When missing O atom with Cl added, near the boundary of amorphous HfO2 on amorphous InGa3Zn2O8 (at a depth of 0.2 Å in amorphous HfO2 from interface 1) is calculated with HSE06 (remark: one site in one model; shallow levels aren't counted), the equilibrium charge state over the entire bandgap of amorphous InGa3Zn2O8 is 1 e.

We ran HISS on hydrogen interstitial near the heterointerface of an amorphous Al2O3 film on amorphous InGa3Zn2O8 (2.6 Å from interface 1 in a-Al2O3, bonded to 1 O for q = +1 and to 1 Al for q = -1) (remark: one site in one model; shallow levels aren't counted) and found that its equilibrium charge state over the entire bandgap of amorphous InGa3Zn2O8 is 1 e.